DFT results

With DFT-PBEsol, we obtain for Sc2Fe3Cu [P63/mmc] (remark: without LO-TO splitting) a highest phonon wavenumber at q = 0 (without LO–TO splitting) of 296 cm-1.

With PET-MAD-S 1.6 (machine-learned potential), we obtain for SrMg4Ag2 [P42/mnm] (remark: without LO-TO splitting) a highest phonon wavenumber at q = 0 (without LO–TO splitting) of 283 cm-1.

Calculations on PtNi2Cu3 [Cm] with EAM (force field) (remark: without LO-TO splitting) yield a highest phonon wavenumber at q = 0 (without LO–TO splitting) of 294 cm-1.

Calculations on Nb₂GaN [P6₃/mmc] with PET-OMAD-S (machine-learned potential) (remark: without LO-TO splitting) yield a highest phonon wavenumber at q = 0 (without LO–TO splitting) of 552 cm-1.

Calculations on zinc diphosphide [Pna2₁] with MACE-MPA-0 (machine-learned potential) (remark: without LO-TO splitting) yield a highest phonon wavenumber at q = 0 (without LO–TO splitting) of 377 cm-1.

Calculations on Ca₃Co₄Ga₂ [C2/m] with PET-OMat-S (machine-learned potential) (remark: without LO-TO splitting) yield a highest phonon wavenumber at q = 0 (without LO–TO splitting) of 284 cm-1.

With PET-OMat-S (machine-learned potential), we obtain for Y₃Co₂Ni [P4/mmm] (remark: without LO-TO splitting) a highest phonon wavenumber at q = 0 (without LO–TO splitting) of 197 cm-1.

Calculations on ScTiNi [Pnma] with DFT-PBEsol (remark: without LO-TO splitting) yield a highest phonon wavenumber at q = 0 (without LO–TO splitting) of 275 cm-1.

Calculations on CoSeBr [Pmmn] with rVV10 (remark: without LO-TO splitting) yield a highest phonon wavenumber at q = 0 (without LO–TO splitting) of 275 cm-1.

Calculations on Ta₂Pt [I4/mcm] with PET-MAD-S 1.6 (machine-learned potential) (remark: without LO-TO splitting) yield a highest phonon wavenumber at q = 0 (without LO–TO splitting) of 267 cm-1.

Calculations on Ti₂IrO₅ [C2/m] with DFT-PBEsol (remark: doubtful; without LO-TO splitting) yield a highest phonon wavenumber at q = 0 (without LO–TO splitting) of 721 cm-1.

With DFT-PBEsol, we obtain for RbK3Na2As2 [P3m1] (remark: without LO-TO splitting) a highest phonon wavenumber at q = 0 (without LO–TO splitting) of 160 cm-1.

With SevenNet-0 (machine-learned potential), we obtain for Pd₆AlSn₂ [P6̄2m] (remark: doubtful: it relaxed to a cell whose proportions differ from the given one's by over 8%; without LO-TO splitting) a highest phonon wavenumber at q = 0 (without LO–TO splitting) of 293 cm-1.

Calculations on BaLaBi [I4/mmm] with MACE-MPA-0 (machine-learned potential) (remark: without LO-TO splitting) yield a highest phonon wavenumber at q = 0 (without LO–TO splitting) of 84 cm-1.

With EAM (force field), we obtain for Co₂NiCu₃ [P3m1] (remark: without LO-TO splitting) a highest phonon wavenumber at q = 0 (without LO–TO splitting) of 293 cm-1.

With DFT-PBEsol, we obtain for β-rubidium silanide (remark: without LO-TO splitting) a highest phonon wavenumber at q = 0 (without LO–TO splitting) of 1868 cm-1.

With PET-OMAD-S (machine-learned potential), we obtain for Zr4TiIn5 [P4/mmm] (remark: without LO-TO splitting) a highest phonon wavenumber at q = 0 (without LO–TO splitting) of 215 cm-1.

Calculations on ordered Ga₀.₂Al₀.₈As₀.₄Sb₀.₆ [I4̄m2] with PET-OMat-S+D3(BJ) (machine-learned potential) (remark: without LO-TO splitting) yield a highest phonon wavenumber at q = 0 (without LO–TO splitting) of 359 cm-1.

Calculations on Ir₃Zn [I4/mmm] with PET-OMAD-S (machine-learned potential) (remark: without LO-TO splitting) yield a highest phonon wavenumber at q = 0 (without LO–TO splitting) of 210 cm-1.

Calculations on Pd2NiTe6 [C2/m] with DFT-PBEsol (remark: without LO-TO splitting) yield a highest phonon wavenumber at q = 0 (without LO–TO splitting) of 244 cm-1.

With DFT-PBEsol, we obtain for CoPtCu₂ [P4mm] (remark: without LO-TO splitting) a highest phonon wavenumber at q = 0 (without LO–TO splitting) of 267 cm-1.

Calculations on CaZn₃Ge₂ [C2/m] with PET-OMAD-S (machine-learned potential) (remark: without LO-TO splitting) yield a highest phonon wavenumber at q = 0 (without LO–TO splitting) of 232 cm-1.

Calculations on Cr₂SbTe₆ [P3̄1m] with MACE-MPA-0 (machine-learned potential) (remark: not the ground state; without LO-TO splitting) yield a highest phonon wavenumber at q = 0 (without LO–TO splitting) of 190 cm-1.

Calculations on ScPdSi [P-6m2] with PET-MAD-S 1.6 (machine-learned potential) (remark: without LO-TO splitting) yield a highest phonon wavenumber at q = 0 (without LO–TO splitting) of 335 cm-1.